| Formula | Symmetry | System | Method | Remark | Result |
|---|---|---|---|---|---|
| amorphous oxide with a metal composition of In:Ga:Zn = 1:1:2 | - | metal with the most spin at interstitial H (charge 0; with a neutral H atom or a hole on O) | HSE06 on r2SCAN geometries | a learned potential made the glass; the isotropic part lacks core polarization; such forms are almost never the stable ones; some sites aren't minima in HSE06; most sites ionize in HSE06 | isotropic ⁶⁷Zn hyperfine coupling (mean over 10 sites where that is Zn) -39.0 MHz; isotropic ⁶⁷Zn hyperfine coupling (lowest of 10 sites where that is Zn) -65.0 MHz; isotropic ⁶⁷Zn hyperfine coupling (highest of 10 sites where that is Zn) 10.0 MHz; scatter (1σ) of the isotropic ⁶⁷Zn hyperfine coupling (over 10 sites where that is Zn) 25 MHz; isotropic ⁶⁷Zn hyperfine coupling (mean over the 3 sites where it's bonded to 3 O and 1 H) -34.0 MHz; isotropic ⁶⁷Zn hyperfine coupling (mean over the 5 sites where it's bonded to 4 O and 1 H) -55.0 MHz |
| monoclinic Ga2O3 | - | Cr incorporated on the Ga sublattice (CrGa), octahedral Ga site, neutral charge state with 3 unpaired electrons, defect concentration 1×10²⁰ cm⁻³ | PBEsol (partly with r2SCAN force constants) + T-matrix and Boltzmann transport | the same calculation in r2SCAN missed its lab check; leaves out scattering by the defect's spin or reorientation; the longest shear waves are probably too slow | mean phonon-defect scattering rate from the force-constant change alone (1 THz) 0.033 ns⁻¹ |
| interstitial H atom near the interface of SiO2 with GaN(1-100) | - | 5.7 Å into the GaN from interface 1, bonded to 1 Ga + 1 N at charge +1, bonded to 3 Ga at charge -1 | hybrid DFT (HSE06) | one site in one model; the H stays a proton, with its electrons on the stack's own atoms | net spin moment (charge state 0) 1 μB; length of the H atom's shortest bond, to N (charge state 0) 1.042 Å; intrinsic atomic orbital (IAO) charge of the H atom (charge state 0) 0.20 e; largest Hirshfeld spin of one atom, on Ga (charge state 0) 0.30 μB |
| 4H-SiC | - | Sb incorporated on the C sublattice (SbC), 4H, hex. C site, net charge +1, 1E+20 defects/cc, excl. free-carrier scattering | PBEsol (partly with r2SCAN force constants) + T-matrix and Boltzmann transport | the same calculation in r2SCAN missed its lab check on dopants that give free carriers; from a small supercell, whose images affect the defect strongly | mean phonon-defect scattering rate from the mass change alone (2 THz) 1.7 ns⁻¹; mean phonon-defect scattering rate from the mass change alone (3 THz) 15 ns⁻¹; mean phonon-defect scattering rate from the mass change alone (4 THz) 130 ns⁻¹; mean phonon-defect scattering rate from the mass change alone (6 THz) 210 ns⁻¹; mean phonon-defect scattering rate from the mass change alone (8 THz) 70 ns⁻¹; mean phonon-defect scattering rate from the mass change alone (12 THz) 83 ns⁻¹ |
| amorphous oxide with a metal composition of In:Ga:Zn = 3:1:1 | - | O atom (bonded to 2 In and 2 Zn; 3.66 Å from the defect) at interstitial H (charge -1; as H on metal; nearest metals Zn at 1.7 Å, In at 1.9 Å, In at 3.0 Å, In at 3.3 Å and Ga at 3.4 Å) | LAK on r2SCAN geometries | such values missed their lab check; a learned potential made the glass; usually not the lowest form at this charge | quadrupole coupling C_Q of ¹⁷O -2.88 MHz |
| clean CoSi2(111) with the surface stacking sequence Si/Co/Si | - | intact adsorbed HNEt2, 0.91 nm⁻² coverage | r2SCAN on r2SCAN+rVV10 geometries | - | work function with the adsorbate 3.87 eV |
| HfO2/SiO2 on Si0.75Ge0.25(001) strained to Si | - | model's only Si atom bonded to one Ge, one H, one O and one Si in the Si0.75Ge0.25 in a stack | PBEsol on HSE06 geometries | atoms' shifts narrowly missed their lab check; one small model of the interface; the alloy is an ordered stand-in; the frozen core made Si's shifts 12% too large in test molecules | initial-state Si 2p binding-energy shift (relative to the mean line inside the Si0.75Ge0.25) 0.25 eV |
| a-Al2O3 with OH coverage of 7.2 nm⁻² | - | surface Al atom (bonded to 5 O, and to F of the adsorbate; 2.1 Å below the adsorbate-free surface's top heavy atom) beside intact adsorbed CH2F2, 0.90 nm⁻² coverage | HSE06 ΔSCF on r2SCAN+rVV10 geometries | its lab check passed, but had no case like this; one small patch, and a learned potential made the glass; the surface is metastable, as it has a lower form | core-level Al 2p3/2 binding-energy shift (relative to the substrate's own line) 0.93 eV |
| a-InGaO (In:Ga = 1:1) | - | Ga atom (neighbours O at 1.84, 2.00, 2.00 and 2.05 Å; H at 1.64 Å; nearest metal In at 3.29 Å; 1.64 Å from the defect) at an O vacancy holding one H (charge -1; as H on metal; the missing O was bonded to 1 In and 2 Ga; nearest metals In at 1.5 Å, Ga at 1.7 Å, Ga at 2.7 Å, Ga at 3.5 Å and In at 3.7 Å) | HSE06 ΔSCF on r2SCAN geometries | not checked against measurements; a learned potential made the glass; metals trap two of the electrons, and in HSE06 such forms are almost never as stable as charge +1; without the cell's charged background, about 0.2 eV higher per unit of positive charge | core-level Ga 2p binding-energy shift (relative to its element's mean in the defect-free film) 0.11 eV |
| bare (0001)-oriented β-Si3N4 surface | - | surface Si atom (bonded to 3 N, and to Cl of the adsorbate; 0.3 Å below the adsorbate-free surface's top heavy atom; Si-N 1.61 to 1.77 Å, Si-adsorbate Cl 2.30 Å) beside intact adsorbed AlCl3, 0.67 nm⁻² coverage | PBEsol ΔSCF on r2SCAN+rVV10 geometries | its lab check passed, but had no case like this; the surface is metastable, as it has a lower form; at best metastable, as a reacted form is lower | core-level Si 2p3/2 binding energy (from the vacuum level of the adsorbate-free surface, calibrated to one measured line) 107.19 eV; core-level Si 2p3/2 binding-energy shift (relative to the substrate's own line) 0.47 eV |
| orthorhombic HfO2 | Pca21 | oxygen divacancy (VO–VO), charge -1, spin 1/2, on the O site with 4 Hf at a mean 2.18 Å and the O site with 4 Hf at a mean 2.18 Å, about C1 symmetry, nucleus: Hf with 6 O at 2.04 to 2.23 Å, 3.84 Å from the atom with the most spin | PBEsol on HSE06 geometries | this charge is never the stable one; the electron may be partly the host's own | net spin on the atom (in its Voronoi cell) 0.091 electrons |
| amorphous In2O3 (a-In2O3) | - | O atom (bonded to 4 In at 2.08 to 2.56 Å), melt-quench model no. 1, without defects | LAK on r2SCAN geometries | such values missed their lab check; a learned potential made the glass | quadrupole coupling C_Q of ¹⁷O 2.81 MHz |